According to rev-vdW-DF2, Al(N(CH3)2)(Me-amd) adsorbed on Al/Sc-terminated Al3Sc(111) (Me-amd: N,N'-dimethylacetamidinate) (remark: this method missed its lab check) has a ΔE$_{form}$ (ref. Al(s), CH$_{4}$(g), NH$_{3}$(g), H$_{2}$(g)) of 3.37 eV.

At the r2SCAN+rVV10 level, a polar o-phase (Pca21) Hf$_{0.5}$Zr$_{0.5}$O$_{2}$ (110) film with 8 layers of metal ions and vacuum on both sides (polar axis c, Hf and Zr in alternate planes, with 3 NH3 taken up on each face per 37 Å² cell) (remark: not checked against measurements; some molecules are loosely bound and turn easily; sensitive to the arrangement of H) shows a magnitude of the vacuum-level step across the film of 0.01 eV and a ΔIP vs. bare film (bulk VBM reference, mean of both surfaces) of -0.73 eV.

At the r2SCAN meta-GGA level, a Zn atom (bonded to 4 O; 3.84 Å from the defect) at an O vacancy (charge +2; the missing O was bonded to 1 In and 3 Zn; nearest metals Zn at 2.1 Å, In at 2.2 Å, Zn at 2.7 Å, Zn at 2.8 Å and Ga at 3.3 Å) in amorphous InGaZnO$_{4}$ with a low mass density of 5.53 g cm⁻³ (remark: not checked against measurements; a learned potential made the glass; without the cell's charged background, about 0.2 eV higher per unit of positive charge; with the core hole its sign may differ) shows an initial-state Zn 1s core-level binding energy shift relative to the Zn average in the defect-free film of 0.01 eV and an initial-state Zn 1s core-level binding energy shift relative to the same atom in the defect-free structure of 0.08 eV.

According to LAK, interstitial H in a stack of monoclinic HfO2(010) between Pt(111) electrodes (1.7 Å from the electrode's outer plane at interface 1, 9.4×10¹³ per cm²) (remark: one site in one model; run without spin) has a number of electrons the electrode gains from the defect, from Bader analysis of -0.29 and a hydrogen Bader charge of -0.30 e.

At the rev-vdW-DF2 level, an ordered monolayer of the phosphonic acid C11H25O3P (R-PO(OH)2 → RPO3H* + H*, R = undecyl, H* on a surface anion) on pristine m-ZrO$_{2}$($\bar{1}$11) (4.51 molecules per nm², 2 per cell) (remark: this kind of calculation missed its lab check; such tilts were far too large; a proton has passed between the heads, so the equation gives their average form) shows an avg. tail tilt vs. surface normal of 39.5 deg.

At the PBEsol ΔSCF on r2SCAN+rVV10 geometries level, an Al atom (in CH4AlO; bonded to O and C, and to 2 O of the surface) of the adsorbed product of the step O-AlMe2* + H2O → O-AlMe(OH)* + CH4 (earlier: AlMe3 monomer binds at O-H and loses Me as CH4) on hydroxylated α-Al$_{2}$O$_{3}$(0001) surface with 15.3 bridging OH groups per nm² (coverage 0.73 per nm²) (remark: not checked against measurements; the product may have lower forms) shows an Al 2p3/2 BE shift from Al bound to 3 C in gas-phase TMA of -2.13 eV.

According to harmonic transition-state theory on rev-vdW-DF2, CH$_{2}$CHC* → CHCHC* + H* on Ru(10$\bar{1}$5) (remark: this method missed its lab check on barriers) has a 200 °C forward rate constant, log10(k/s⁻¹) of 10.5, a 300 °C forward rate constant, log10(k/s⁻¹) of 11.0, a 400 °C forward rate constant, log10(k/s⁻¹) of 11.3 and a log10(k$_{rev}$/s⁻¹) at 300 °C, per site at unit coverages of 7.6.

At the RPBE on rescaled r2SCAN geometries level, a free-standing 0.46 nm diameter [100] nanowire of Mo2N [I41/amd] (6 atoms per repeat, as Mo4N2) (remark: run without spin, though it may be magnetic) shows a N(E$_{F}$) of 1.07 states/(eV atom).

According to vdW-DF2, atomic chlorine on the bare Ni(111) surface (coverage 1.20 per nm²) has a shortest interfacial Cl-Ni bond, adsorbate Cl to substrate Ni of 2.39 Å.

At the transition-state theory on rev-vdW-DF2//r2SCAN+rVV10 level, the reaction O-H* + MoO2Br2 → O-MoOBr2(OH)* on amorphous HfO2 with 6.7 OH per nm² (1.19 nm² cell, gas at 10 Pa) (remark: this method missed its lab check on sticking probabilities; one patch of a glass that a learned potential made) shows a log k (base 10, k in s⁻¹) for the surface reaction from the adsorbed state at 250 °C of 10.1.

At the optB88-vdW//r2SCAN+rVV10 level, the reaction NH2* + HexSH → C6H13S* + NH3 (HexSH = hexanethiol) on amorphous Si$_{3}$N$_{4}$ film surface with NH$_{2}$ and NH site densities of 4.3 and 4.3 nm⁻², respectively (1.16 nm² cell) (remark: r2SCAN+rVV10 missed its lab check on barriers; a higher saddle may lie on the way; its edge-sharing tetrahedra may be unusually reactive; one patch of a glass that a learned potential made; the slab has a lower form) shows a ΔE‡ (from the adsorbed state) of 0.98 eV and an E$_{TS}$ relative to the separated reactants of -0.05 eV.

According to HSE06-D3(BJ)//r2SCAN+rVV10, the etch step (*O)Si(CH3)3 + FNO(g) → (*O)SiF(CH3)2 + CH3(NO)(g) (FNO replacing CH3) on α-cristobalite SiO2(101) with 2.4 OSiMe3 and 2.4 OH per nm² (1.63 nm² cell) (remark: r2SCAN+rVV10 missed its lab check on barriers; a lower path may exist) has a ΔE‡ relative to the adsorbed state of 1.50 eV, a transition state energy with respect to the separated reactants of 1.40 eV and an overall activation barrier including product desorption (maximum energy increase from any state to a subsequent one) of 1.50 eV.

At the ωB97M-V/SMD//B3LYP-D4 level, the third transition state in the aqueous cleavage of the Si-N bond of SiH(NH2)2-NHSiH3 (a cluster model of hydrogen-rich nitride or polysilazane) by HF2⁻ (3 further explicit waters, etchant at 1 mol/L, associative path; at this point: H transfer) shows a Wiberg bond index of the Si–N bond to the leaving group of 0.48, an IAO partial charge of the central Si of 1.58 e and an IAO-derived partial atomic charge on the N being displaced of -1.03 e.

At the TASK level, near-interface V_O in a HfO$_{2}$/SiO$_{2}$/Si(110) heterostructure (1.0 Å into the amorphous SiO2 from interface 2, the first interface of SiO2 with HfO2, at a site bonded to 2 Hf + 1 Si) (remark: one site in one model; a metastable level in HSE06; includes a wider rearrangement of the stack; the same calculation in HSE06 missed its lab check) shows a Fermi energy relative to the Si VBM at which charge states +2 and +1 are equally stable of 0.27 eV.

At the DFT (PBEsol) level, wurtzite Al0.67Sc0.33N with Ga on 8.33% of the cation sites ((0001) film at -3% biaxial strain, one quasi-random Al28Sc16Ga4N48 cell) (remark: not checked against measurements) shows a κ$_{⊥}$ (static, perpendicular to c, fixed strain) of 9.91 and a κ$_{33}$ (static, fixed strain) of 11.95.

At the r2SCAN+rVV10//rev-vdW-DF2 level, Mo(PF$_{2}$)$_{2}$(PF$_{3}$)$_{3}$* dissociation into Mo(PF$_{2}$)$_{2}$(PF$_{3}$)$_{2}$* and PF$_{3}$* on Mo(110) (remark: this method puts whole depositions too far uphill; a bond is so stretched that an adsorbate may be little more than its pieces) shows a reaction energy E$_{rxn}$, non-interacting separate adsorbates of -0.47 eV.

According to r2SCAN + defect scattering theory, antisite Pd on the Al sublattice (Pd$_\text{Al}$) in Pd$_{2}$Al$_{3}$ [P$\bar{3}$m1] (the 1a Al site) (remark: not checked against measurements) has a Δρ$_{0}$,avg/c in the dilute limit of 12.7 μΩ cm per at.%, an a-axis residual resistivity per atomic percent in the dilute limit of 10.9 μΩ cm per at.% and a c-axis residual resistivity per atomic percent in the dilute limit of 16.4 μΩ cm per at.%.

According to r2SCAN+rVV10, a single Ru adatom on W(110) with Mo in a quarter of its top layer (remark: this method missed its lab check on metal adatoms; the added element's arrangement is assumed) has an E$_{ad}$, free-atom reference (negative for exothermic adsorption) of -6.671 eV.

According to PBE0-D3(BJ), the gas-phase reaction LaCp3(SMe2) → LaCp3 + Me2S (remark: not checked against measurements) has a ΔH$_{diss}$(298 K) of the bond of 69.0 kJ/mol and a reaction entropy ΔS$_{r}$ (298 K, 1 bar) of 158 J/(mol K).

According to B2GP-PLYP-D3(BJ)//ωB97X-D3(BJ), the gas-phase dissociation Te(SiMe3) → Te + SiMe3 (remark: not checked against measurements) has a bond strength (BDE, 0 K) of 2.91 eV.

According to binary-encounter-Bethe (BEB) theory on Hartree-Fock orbitals with an ωB97M-V threshold, gaseous Sn(hmds)2 (name: bis(bis(trimethylsilyl)amido)tin) (remark: not checked against measurements) has a peak electron-impact total ionization cross section (TICS) of 53.8 Å² and an electron energy E$_{max}$ at peak ionization cross section of 71 eV.

At the HSE06+rVV10 on r2SCAN+rVV10 geometries level, Al adatom on free-standing O-doped 1H-MoTe$_{2}$ monolayer (one upper-face Te replaced by O) (remark: not checked against measurements) shows a crossing barrier from the upper face to the lower face, with the landed adatom as initial state of 2.58 eV and a through-layer migration barrier for an atom landing on the lower face, relative to its landing site of 1.47 eV.

According to optB88-vdW//PBE0-D3(BJ), the gas-phase reaction AlCl3 → AlCl2 + Cl (remark: not checked against measurements) has an enthalpy of reaction at 298 K of 457.6 kJ/mol.

According to transition-state theory on rev-vdW-DF2//r2SCAN+rVV10, the reaction Si-H* + Ti(NMe2)4 → Si-Ti(NMe2)3* + HNMe2 (ligand exchange on a hydrogen-ended surface) on Si(100)-(2×1), with one H on each dimer atom (1.18 nm² cell) (remark: not checked against measurements; a lower path may exist) has a log10(k/s⁻¹) from the adsorbed state at 100 °C of 5.2, a log10(k/s⁻¹) from the adsorbed state at 200 °C of 6.9, a log10(k/s⁻¹) from the adsorbed state at 300 °C of 7.9 and a log10(k/s⁻¹) from the adsorbed state at 400 °C of 8.7.